{"formula": "orthorhombic Ni2NbZrSi4", "sg": "Pmmm, #47", "xc": "GGA-PBEsol", "density of states within about 0.2 eV of the Fermi level [states/eV per atom]": 0.882}
{"formula": "PtNi5", "sg": "Pmmm", "case": "-2% uniaxial strain along [001]", "xc": "PET-OMat-S (machine-learned potential)", "energy relative to the unstrained cell [meV/atom]": 3.452, "uniaxial stress, positive in tension [GPa]": -4.972}